When an isolated pair of neutral Fe and Ni atoms (lowest electronic state found, relative to the separate atoms) is calculated with scalar-relativistic PBE0 (remark: not checked against measurements), the interaction energy at a separation of 0.6 Å is 592.2 eV, the interaction energy at a separation of 0.7 Å is 325.9 eV, the interaction energy at a separation of 0.8 Å is 188.8 eV, the interaction energy at a separation of 0.9 Å is 111.8 eV, the interaction energy at a separation of 1 Å is 66.83 eV and the interaction energy at a separation of 1.1 Å is 40.04 eV.
We ran scalar-relativistic Hartree-Fock on the isolated neutral Ar–Ti diatomic system (state: lowest found, energy reference: free atoms) (remark: not checked against measurements) and found that its interaction energy at a separation of 1.1 Å is 62.64 eV, its interaction energy at a separation of 1.2 Å is 44.69 eV, its interaction energy at a separation of 1.3 Å is 32.09 eV, its interaction energy at a separation of 1.4 Å is 23.17 eV, its interaction energy at a separation of 1.5 Å is 16.65 eV and its interaction energy at a separation of 1.6 Å is 11.87 eV.